1. Sn$_3$Ge$_2$C [I$\bar{4}$m2], +2% uniaxial strain along [001], other dimensions held: hybrid DFT (HSE06) (remark: without LO-TO splitting) highest Γ-point phonon frequency 462 cm^-1